Ga2BPAs2 [Imm2] / evGW0@PBEsol / computed band-gap energy 1.02 eV
CaMg2Ag4 [I4/mmm] / WC (remark: doubtful) / density of electronic states g(E) within roughly 0.2 eV on either side of the Fermi level 0.342 states/eV per atom
C4H4TlI3N2 [No. 2], +0.75% uniaxial strain along [010] / rVV10 (remark: doubtful) / hole conductivity effective mass (directional harmonic mean) 2.991 m_e
In3Al3As4Sb2 [No. 8] / PET-OMAD-S (machine-learned potential) (remark: without LO-TO splitting) / highest optical phonon frequency at Γ 336 1/cm
V5Ga2C3 [No. 166] / GGA-PBEsol / density of electronic states g(E) within roughly 0.2 eV on either side of the Fermi level 0.517 states/eV per atom
Gd2CrO6 [No. 121] / GGA-PBEsol / net spin moment 1.56 Bohr magnetons per atom
InGeP [P63mc] / WC / density of electronic states g(E) within roughly 0.2 eV on either side of the Fermi level 0.427 states/eV per atom
Li2Ta2Se3S [No. 156] / r2SCAN meta-GGA (remark: without LO-TO splitting) / highest optical phonon frequency at Γ 425 1/cm
ScIn2S4 [No. 74] / GGA-PBEsol / formation enthalpy -1.00 eV per atom
In2Ga2ZnCuO8 [No. 6] / HSE06 hybrid DFT / computed band-gap energy 1.91 eV
GaAl5P4N2 [No. 8] / GGA-PBEsol / average volume per atom 16.6 Å^3/atom
InAlSe2 [No. 122], at 0.5 GPa / WC / hole conductivity effective mass (directional harmonic mean) 0.446 m_e